{"formula": "interstitial Se inside the layer in free-standing monolayer WSe2 (2H) under 4% biaxial tension", "xc": "rev-vdW-DF2", "equilibrium charge state at midgap [e]": 0.00}
{"formula": "Si2ON2", "sg": "#36", "case": "Ir on the Si site (IrSi), using elemental reference phases for the atomic chemical potentials", "xc": "HSE", "remark": "a hybrid suits this metal reservoir poorly; not checked against measurements", "thermodynamically stable charge state at EF = E_VBM + Eg/2 [e]": -1}
{"formula": "intralayer B interstitial in free-standing monolayer 1T-SnS2", "xc": "rev-vdW-DF2", "remark": "a further charge may be stable", "equilibrium charge state at midgap [e]": 1}
{"formula": "adsorbed Sb atom (Sb_ad) on free-standing monolayer 1T-ZrS2", "xc": "rev-vdW-DF2", "remark": "a further charge may be stable", "equilibrium charge state at midgap [e]": 1}